Computed values

| Crystal | Case | Functional | Remark | Fermi level, counted upwards from the conduction band minimum, at which the ion takes two electrons and parts into a neutral O vacancy and a distant ion (charge +1) [eV] |
|---|---|---|---|---|
| substitutional Cl at the O site in amorphous InGaZnO4 quenched at 270 K/ps | at the oxygen position bound to zinc at 1.89, 1.95 and 2.10 Å and to indium at 2.17 Å before defect formation | r2SCAN | a learned potential made the glass; not checked against measurements; one site in one model; includes a lasting rearrangement of the glass | 1.00 |